rVV10 run on HfZr2TiS8 (Pm), 2D sheet, 2 monolayers finished: cleaving energy = 0.41 J/m^2
HSE06+D3(BJ) run on Sn3GeSSe7 (P3m1) finished: calculated maximum bandgap in the neighbourhood of the Fermi energy = 0.829 eV, calculated HOMO-LUMO gap = 0.829 eV
HSE06 run on InGa4Al3P8 (P-42m), Ge_P defect (next to 1 Al, 2 Ga and 1 In), site fraction 1/16 (remark: doubtful: it includes the strain energy of another functional's geometry) finished: substitutional energy = 2.09 eV
AM05 run on Ta2Co6B (Fm-3m), N_B defect, site fraction 1/4 finished: N(E) within ~0.4 eV of EF = 0.594 states/eV per atom, total magnetic moment per cell = 0.019 Bohr magnetons, highest spin magnetic moment among all atomic sites = 0.001 Bohr magnetons
HSE12s run on Hf4SnC2Se (P-6m2), Cl_Se defect, site fraction 1/4 finished: N(E) within ~0.4 eV of EF = 0.259 states/eV per atom
PBEsol run on FeCoNi3(100) surface (I4mm), 7.4 Å thick film finished: work function φ = 4.47 eV
HSE12 run on Cd4HgS2Se3(11-20) surface (R3m), 6.4 Å thick film finished: electron affinity χ = 3.85 eV
r2SCAN+SOC run on Pt2Al (Fm-3m), Cu_Pt defect, site fraction 1/16 finished: N(E) within ~0.4 eV of EF = 0.264 states/eV per atom
r²SCAN run on SrMnF6 (R-3m) finished: lattice parameter a = 7.113 Å, cell length c = 6.769 Å; vs experiment: a = 7.02, c = 6.78 Å (BaGeF6 type, powder, X-ray diffraction)
r2SCAN-L run on HfTi7C2N2 (Pmm2), Si_C defect (site 2 of 2), site fraction 1/8 finished: N(E) within ~0.4 eV of EF = 0.574 states/eV per atom
HISS run on Y5Te (P4/mmm) finished: N(E) within ~0.2 eV of EF = 1.341 states/eV per atom
r²SCAN run on CV2, film with its surfaces parallel to the (110) planes, thickness: approx. 7 Å finished: N(E) within ~0.2 eV of EF = 0.811 states/eV per atom
PBEsol run on Pb5SSe4 (Immm) finished: average volume per atom = 27.9 Å³/atom
HISS run on TiMoS2Se2 (Pm), Ti_Mo× defect (next to 5 S and 1 Se), 24-atom simulation cell finished: N(E) within ~0.4 eV of EF = 0.129 states/eV per atom
r²SCAN run on TaMn, film with its surfaces parallel to the (110) planes, ~13 Å thick, outermost Mn replaced by Ru finished: work function φ = 4.88 eV
PBEsol run on Hf2PdH2 (I4/mmm) finished: N(E) within ~0.4 eV of EF = 0.587 states/eV per atom
PBEsol run on RhPt2Bi4 (C2/m) finished: ΘD (elastic) = 186.0 K
r²SCAN run on RbAgO2 (Cmcm), N_O defect, site fraction 1/16 finished: total magnetic moment per cell = 1 Bohr magnetons, highest spin magnetic moment among all atomic sites = 0.779 Bohr magnetons
r²SCAN run on Nb3MoRu2 (P4/mmm), Nb_Ru× defect, relative to the pure elements, supercell of 24 atoms finished: ΔEf = -0.18 eV
PBEsol run on Li2RhAl (F-43m) finished: reflectance R at λ = 589 nm = 68.76 %, refractive index at a wavelength of 589 nm = 1.673
HSE06 run on Mg3Au2Ag2(11-20) surface (R-3m), 9.2 Å thick film (remark: doubtful) finished: N(E) within ~0.2 eV of EF = 0.267 states/eV per atom
PET-OMAD-S (machine-learned potential) run on Mg2TaPd9 (P4/mmm), V_Pd× defect (site 3 of 4), relative to the pure elements, supercell of 24 atoms finished: ΔEf = 1.58 eV
r²SCAN run on TiPtCu2 (P21/m) finished: average volume per atom = 13.6 Å³/atom
DSH run on InGa2Al4N7 (R3m) finished: calculated maximum bandgap in the neighbourhood of the Fermi energy = 3.068 eV, calculated HOMO-LUMO gap = 3.068 eV